Computed values

1. GeSiO4 [P21/c], +1.5% uniaxial strain along [001]: rigid-ion Morse (force field) strain energy 2.153 meV/atom, uniaxial tensile stress (negative in compression) 5.184 GPa
2. LaNi2Zn [P63/mmc], +2.4% biaxial strain in the (0001) plane: MACE-MPA-0 (machine-learned potential) strain energy 8.326 meV/atom, ⟨σ_∥⟩ (tension positive) 3.172 GPa